{"formula": "hexagonal Ti4AlAsN2", "sg": "#187", "xc": "r2SCAN", "ħω_p (intraband, unscreened) [eV]": 2.90, "lowest bare plasma energy over all polarisations [eV]": 2.62, "lowest bulk plasmon energy [eV]": 16.33, "solar absorptance αs (opaque) [%]": 44, "visible transmittance T_vis at a film thickness of 10 nm [%]": 20, "hyperbolic bandwidth [eV]": 0.00}
{"formula": "Ba2Ag2In3", "sg": "C2/m", "xc": "r2SCAN", "average volume of barium atoms by Bader partitioning [Å3]": 30.7, "average volume of silver atoms by Bader partitioning [Å3]": 26.6, "average volume of indium atoms by Bader partitioning [Å3]": 30.9}
{"formula": "monoclinic KFe(SO4)F", "xc": "HSE06", "highest Fe on-site moment magnitude within atom-centered spheres [Bohr magnetons]": 3.48}
{"formula": "rhombohedral Hf4ZnC2N", "sg": "#166", "xc": "r2SCAN", "imaginary dielectric function ε2 (interband only) at 3 eV": 14, "imaginary dielectric function ε2 (interband only) at 5 eV": 8.0}
{"formula": "PbZrO3", "sg": "R-3c", "xc": "r²SCAN shifted to the HSE06 gap", "direct absorption edge (α = 1 μm⁻¹) [eV]": 3.79, "calculated onset energy in excess of the band gap Eg [eV]": 0.01, "direct absorption edge (α = 10 μm⁻¹) [eV]": 4.24, "α_direct at λ = 589 nm [per μm]": 0.00, "ideal solar conversion efficiency of a 0.5 micron thick PV cell without phonon-assisted absorption [%]": 0.3}
{"formula": "B2 TiRh", "sg": "#221", "xc": "r2SCAN", "imaginary dielectric function ε2 (interband only) at 0.5 eV": 50, "imaginary dielectric function ε2 (interband only) at 0.75 eV": 15, "imaginary dielectric function ε2 (interband only) at 1 eV": 9.3, "imaginary dielectric function ε2 (interband only) at 1.25 eV": 9.0, "imaginary dielectric function ε2 (interband only) at 1.5 eV": 10, "imaginary dielectric function ε2 (interband only) at 2 eV": 10}
{"formula": "LaIr2Zn2B", "sg": "P4/mmm", "xc": "r2SCAN", "shear modulus G [GPa]": 97.8, "Young's modulus [GPa]": 242, "Poisson's ratio σ": 0.24, "mass density [g/cm^3]": 11.2, "K [GPa]": 151, "A^U": 0.45}
{"formula": "Cs4CaMg3F12", "sg": "R-3m", "xc": "r2SCAN", "pressure derivative of the band gap [meV/GPa]": 152, "calculated band gap volume deformation potential [eV]": -7.67, "calculated volume deformation potential of the minimum direct band gap [eV]": -7.93, "K [GPa]": 50.4}
{"formula": "trigonal CsVIO6", "sg": "#149", "xc": "HSE06", "calculated smallest valence-to-conduction band separation at the same k-point [eV]": 3.08, "calculated electronic band gap Eg with SOC included [eV]": 2.95}
{"formula": "BaMnBr5", "sg": "C2/c", "xc": "HSE06", "highest Mn on-site moment magnitude within atom-centered spheres [Bohr magnetons]": 3.94}
{"formula": "orthorhombic Tl2Ba2O5", "sg": "#62", "xc": "r2SCAN", "electron effective mass along b [m_e]": 0.78, "electron mass parallel to the c-axis [m_e]": 1.2, "electron effective mass along [100] [m_e]": 1.4}
{"formula": "AuSn", "sg": "Fddd", "xc": "r2SCAN", "reflectance at 450 nm [%]": 79, "reflectance at 550 nm [%]": 80, "reflectance at 633 nm [%]": 79, "reflectance at 650 nm [%]": 79}
{"formula": "tetragonal Ba2Ir3AgSn4", "sg": "#115", "xc": "r2SCAN", "imaginary dielectric function ε2 (interband only) at 3 eV": 7.5, "imaginary dielectric function ε2 (interband only) at 5 eV": 6.2}
{"formula": "rhombohedral Ca3AgZn8", "sg": "#160", "xc": "r2SCAN", "ħω_p (intraband, unscreened) [eV]": 4.69, "lowest bulk plasmon energy [eV]": 11.27, "LSPR quality factor −ε′/ε″ (λ = 633 nm)": 0.85, "solar absorptance αs (opaque) [%]": 26, "visible transmittance T_vis at a film thickness of 10 nm [%]": 24, "hyperbolic bandwidth [eV]": 0.00}
{"formula": "tetragonal Sc2MgRh3", "sg": "#123", "xc": "r2SCAN", "Drude plasma energy ħΩ_p [eV]": 4.92, "root-mean-square Fermi velocity [×10⁵ m/s]": 6.83, "ρ·λ [×10⁻¹⁶ Ω m²]": 15.5, "lowest Drude plasma frequency [eV]": 4.63, "max. plasma freq. [eV]": 5.46, "ρ0λ along the best axis [×10⁻¹⁶ Ω m²]": 13.0}
{"formula": "Nowotny–Juza LiZnP", "xc": "r2SCAN", "shear modulus G [GPa]": 57.2, "Young's modulus [GPa]": 135, "Poisson's ratio σ": 0.18, "mass density [g/cm^3]": 3.69, "K [GPa]": 70.0, "A^U": 0.04}
{"formula": "monoclinic Y3PTe2", "sg": "#12", "xc": "r²SCAN+rVV10", "perceptual lightness L*": 55, "color coordinate a*": -3, "colour coordinate b*": -2, "C* (CIELAB color)": 4}
{"formula": "cubic Y2MnS4", "sg": "#227", "xc": "r2SCAN", "K0 [GPa]": 67}
{"formula": "orthorhombic La2Mg4CuAg", "sg": "#38", "xc": "r2SCAN", "5d orbital population per La atom (occupied states)": 2.8, "centroid of the occupied La 5d PDOS (EF = 0) [eV]": -1.60, "4f orbital population per La atom (occupied states)": 0.1, "centroid of the occupied La 4f PDOS (EF = 0) [eV]": -1.19, "3d orbital population per Cu atom (occupied states)": 9.8, "centroid of the occupied Cu 3d PDOS (EF = 0) [eV]": -3.20}
{"formula": "cubic Nb6MnGa", "sg": "#200", "xc": "r2SCAN", "shear modulus G [GPa]": 89.8, "Young's modulus [GPa]": 227, "Poisson's ratio σ": 0.27, "mass density [g/cm^3]": 8.25, "K [GPa]": 162, "A^U": 0.19}
{"formula": "rhombohedral Pu2ON", "sg": "#166", "xc": "r2SCAN", "average volume per atom [Å³/atom]": 15}
{"formula": "La2Ga3Si2", "sg": "C2/m", "xc": "r2SCAN", "4p orbital population per Ga atom (occupied states)": 1.8, "centroid of the occupied Ga 4p PDOS (EF = 0) [eV]": -2.90, "3p orbital population per Si atom (occupied states)": 2.7, "centroid of the occupied Si 3p PDOS (EF = 0) [eV]": -3.13}
{"formula": "tetragonal CrHfN", "sg": "#129", "xc": "r2SCAN", "average Bader charge of Cr [e]": -0.05, "average Bader charge of Hf [e]": 1.96, "average Bader charge of N [e]": -1.91}
{"formula": "cubic ZrFeIrAl", "sg": "#216", "xc": "r2SCAN", "pressure derivative of the band gap [meV/GPa]": 5.0, "calculated band gap volume deformation potential [eV]": -1.04, "K [GPa]": 206}